Calculations on Al2Ti (#65) (0.2 at.% excess Al, with the a axis shorter than b) with r²SCAN + dilute-defect thermodynamics (remark: this method missed its lab check on diffusion in compounds; a lower path may exist; uses lower magnetic states in which it wasn't relaxed) yield an effective activation energy of Ti vacancy diffusion along the c axis at 300 °C (formation + migration) of 4.08 eV and a Q2V,eff (∥ c, 300 °C), E_f,2V + Em,2V of 4.47 eV.